According to GGA-PBEsol, HgAlSCl [P3m1] (remark: doubtful: it relaxed to a cell whose proportions differ from the given one's by over 8%) has an electron band mass of 0.31 m₀.
At the r²SCAN level, monoclinic ZnCdMgSeS$_{2}$ [C2] shows an electron band mass of 0.19 m₀.